First-principles data

According to r²SCAN+rVV10, a (10-1)-oriented monoclinic SbTe5 surface [No. 10] (remark: perhaps lowered by a distortion) has a surface energy per unit area of 0.43 J/m2.
At the r²SCAN+rVV10 level, a (001)-oriented tetragonal CsIr2As2 surface [No. 139] (alternative slab cut) shows a surface energy per unit area of 0.67 J/m2.
According to r2SCAN, a (10-13)-oriented trigonal Pt3CuSn4 surface [No. 164] has a surface energy per unit area of 1.11 J/m2.
At the r²SCAN+rVV10 level, a (110)-oriented tetragonal Sr4AcAsSe4 surface [No. 129] shows a surface energy per unit area of 0.55 J/m2.
At the r2SCAN level, the (001) surface of TaPt2 [Pnma] shows a surface energy per unit area of 2.19 J/m2.
According to r2SCAN, the (001) surface of LaZn3As3 [Cm] has a surface energy per unit area of 0.22 J/m2.
At the r2SCAN level, a (0001)-oriented hexagonal Mo13N24 surface [No. 187] shows a surface energy per unit area of 1.08 J/m2.
According to r2SCAN, the (010) surface of W4BeB4 [Cmcm] has a surface energy per unit area of 2.24 J/m2.
According to r2SCAN, a (111)-oriented triclinic Zn9In(CN2)10 surface [No. 1] has a surface energy per unit area of 0.42 J/m2.
At the r²SCAN+rVV10 level, a (001)-oriented orthorhombic Ac2OsN3 surface [No. 71] shows a surface energy per unit area of 1.16 J/m2.
According to r2SCAN, a (010)-oriented orthorhombic LiSbO3 surface [No. 52] has a surface energy per unit area of 1.32 J/m2.
According to r²SCAN+rVV10, a (0001)-oriented trigonal InGaS3 surface [No. 159] (remark: may be polar) has a surface energy per unit area of 0.18 J/m2.
At the r2SCAN level, the (110) surface of Gd4PdGa12 [Im-3m] shows a surface energy per unit area of 1.13 J/m2.
At the r2SCAN level, a (101)-oriented monoclinic RhTa7Nb7ReO40 surface [No. 8] (remark: may be polar) shows a surface energy per unit area of 0.74 J/m2.
According to r2SCAN, a (40-41)-oriented rhombohedral Fe3Al13 surface [No. 161] (spin-unpolarized) has a surface energy per unit area of 1.51 J/m2.
At the r2SCAN level, a (012)-oriented monoclinic WO3 surface [No. 14] shows a surface energy per unit area of 0.54 J/m2.
At the r2SCAN level, a (110)-oriented orthorhombic Ca2Cu2Ga surface [No. 71] shows a surface energy per unit area of 0.80 J/m2.
According to r2SCAN, a (111)-oriented tetragonal SrCu2MnN2 surface [No. 129] has a surface energy per unit area of 1.10 J/m2.
According to r2SCAN, a (001)-oriented orthorhombic Cs3PS4 surface [No. 62] has a surface energy per unit area of 0.21 J/m2.
According to r2SCAN, a (21-31)-oriented hexagonal CaPd4Al surface [No. 191] has a surface energy per unit area of 1.42 J/m2.
According to r2SCAN, the (100) surface of Cu6CdAl8ThO24 [Pm-3] (remark: may be polar) has a surface energy per unit area of 1.74 J/m2.
According to r2SCAN, a (110)-oriented cubic ThHf5N8 surface [No. 212] has a surface energy per unit area of 1.67 J/m2.
According to r2SCAN, the (101) surface of Sc2Zr3In10Pb5 [F222] has a surface energy per unit area of 0.64 J/m2.
At the r²SCAN+rVV10 level, a (001)-oriented orthorhombic Ni23Ge6Te4 surface [No. 38] (spin-unpolarized) shows a surface energy per unit area of 0.41 J/m2.